HSE predicts that a pair made of a La-on-Zr substitution and a F-on-O substitution in monoclinic ZrO2 (charge +1, spin 1/2, on the O site with 3 Zr at a mean 2.09 Å, about C1 symmetry, nucleus: Zr with 7 O at 2.03 to 2.47 Å, 2.06 Å from the atom with the most spin) (remark: a lower, rearranged state exists; the isotropic part is numerically unsure by about 3 MHz; the isotropic part lacks core polarization) has a principal ⁹¹Zr hyperfine value (smallest in size) of 13.6 MHz, a principal ⁹¹Zr hyperfine value (middle in size) of 15.1 MHz and a principal ⁹¹Zr hyperfine value (largest in size) of 17.0 MHz.